compound & symmetry & case & theory & remark & surface energy [J/m²] \\
\hline
BrO4Rb (100) & Pnma, #62 & d_slab = 4.7 Å & r2SCAN & - & 0.16 \\
YCu4Zn2 & I4/mmm & (101) surface, 3.9 Å film & PET-MAD-S 1.6 (machine-learned potential) & - & 1.55 \\
Al3Co2Pt (101) & P4/mmm, #123 & d_slab = 10.7 Å & mBEEF & doubtful: it includes the strain energy of another functional's geometry & 2.49 \\
ordered HgS0.5Te0.5 (110) & I-42d, #122 & d_slab = 6.6 Å & r2SCAN & - & 0.21 \\
VPd6Cu5 & Cmmm & (010) surface, 5.8 Å film & r²SCAN+SOC & doubtful: it includes the strain energy of another functional's geometry & 1.65 \\
NbCu2 & P6/mmm & (10-11) surface, 10.5 Å film & r2SCAN & - & 2.18 \\
Au2PdSn6 (100) & C2/m, #12 & d_slab = 20.2 Å & HSE06 & doubtful: it includes the strain energy of another functional's geometry & 0.65 \\
IrRhGe4 & I41/amd & (100) surface, 8.3 Å film & HSE03+SOC & doubtful: it includes the strain energy of another functional's geometry & 1.13 \\
HgZnO2 & I-42d & (110) surface, 3.5 Å film & PET-OMAD-S (machine-learned potential) & - & 0.47 \\
FeS2Tl (100) & C2/m, #12 & d_slab = 10.1 Å & PBEsol & not the ground state; doubtful & 0.24 \\
Br4Cl2Rb2Tc (101) & I4/mmm, #139 & d_slab = 5.8 Å & SevenNet-l3i5 (machine-learned potential) & - & 0.04 \\
Cd4SSe4Zn (11-20) & R3m, #160 & d_slab = 6.3 Å & HSE06 & - & 0.34 \\
Fe4GaZn (110) & C2/m, #12 & d_slab = 14.0 Å & r2SCAN & - & 2.34 \\
Ag2Pd5 (001) & C2/c, #15 & d_slab = 7.1 Å & EAM (force field) & - & 1.61 \\
Pb3S3Se2Sn2 (100) & I4mm, #107 & d_slab = 8.4 Å & optPBE-vdW & doubtful: it includes the strain energy of another functional's geometry & 0.33 \\
CsLaTe2 (11-20) & R3m, #160 & d_slab = 11.7 Å & HSE06 & - & 0.40 \\
FeNi4Pt4 (110) & I4/mmm, #139 & d_slab = 11.1 Å & WC & doubtful: it includes the strain energy of another functional's geometry & 2.35 \\
FrH3K2 (11-20) & P-3m1, #164 & d_slab = 4.1 Å & PET-MAD-S 1.6+D3(BJ) (machine-learned potential) & - & 0.24 \\
CdPb2S3 (100) & Imm2, #44 & d_slab = 6.3 Å & LDA & doubtful: it includes the strain energy of another functional's geometry & 0.78 \\
Mg2N2Zn (110) & I4/mmm, #139 & d_slab = 6.6 Å & r²SCAN+D3(BJ)-ATM & - & 0.88 \\
Ag3CuAl2 & P4mm & (110) surface, 10.7 Å film & PBEsol & - & 1.10 \\
CaCoF4 & I41/a & (001) surface, 5.5 Å film & r2SCAN & - & 0.62 \\
CuRh8 (110) & I4/mmm, #139 & d_slab = 11.3 Å & r²SCAN+D3(BJ) & - & 3.03 \\
AgCd2GaS4 (100) & I-42m, #121 & d_slab = 11.5 Å & HSE06 & - & 0.62 \\
FeMnTa2 (110) & P4/mmm, #123 & d_slab = 8.6 Å & rVV10 & doubtful: it includes the strain energy of another functional's geometry & 2.93 \\
MoNbP3Ta (010) & Cm, #8 & d_slab = 4.9 Å & r2SCAN & - & 2.28 \\
MoNb3Ta (010) & P-1, #2 & d_slab = 10.3 Å & optPBE-vdW & doubtful: it includes the strain energy of another functional's geometry & 2.52 \\
CaAgCuSi2 & I-4m2 & (100) surface, 4.1 Å film & HSE06 & doubtful: it includes the strain energy of another functional's geometry & 1.07 \\
CuIn5 (100) & I4/mcm, #140 & d_slab = 3.5 Å & PBEsol & - & 0.63 \\
AlMg2NaS4 (100) & I-42m, #121 & d_slab = 12.0 Å & PET-MAD-S 1.6 (machine-learned potential) & - & 0.82 \\
Sr2Pd & Pnma & (001) surface, 9.6 Å film & PBEsol & - & 0.44 \\
Cl2FRb (110) & P4/mmm, #123 & d_slab = 8.4 Å & r2SCAN & - & 0.12 \\